DFT results

Calculations on the etch step (*O)SiF3 + HF(g) + HF(g) → *OH + HF(g) + SiF4(g) (HF breaking the last Si-O back bond, with a second HF as the proton's relay; once the site has reacted with 1 HF) on amorphous SiO$_2$ (4.1 OH/nm²) (at a site where one Si atom starts bonded to F at 1.56, F at 1.57, F at 1.57, O at 1.59 Å, 1.45 nm² cell) with ωB97M-V//r²SCAN+rVV10 (remark: not checked against measurements; one patch of a glass that a learned potential made; one site of one small amorphous model; the surface is metastable, as it has a lower form) yield a co-adsorption energy of both molecules before reaction (negative if bound) of -1.16 eV, a reaction energy (from the separated reactants to the separated products) of -0.12 eV, a reaction energy (from the separated reactants to the adsorbed products, before desorption) of -0.99 eV and a desorption energy of both gaseous products of 0.87 eV.
Calculations on the etch step (*Si)SiF3 + HF(g) + HF(g) → *SiH + HF(g) + SiF4(g) (HF breaking the last Si-Si back bond, with a second HF as the proton's relay; once the site has reacted with 2 HF) on Si(100) 2×1 with both atoms of every dimer bearing one H (1.18 nm² cell) with ωB97M-V//r²SCAN+rVV10 (remark: not checked against measurements) yield a co-adsorption energy of both molecules before reaction (negative if bound) of -0.66 eV, a reaction energy (from the separated reactants to the separated products) of -1.46 eV, a reaction energy (from the separated reactants to the adsorbed products, before desorption) of -1.95 eV and a desorption energy of both gaseous products of 0.49 eV.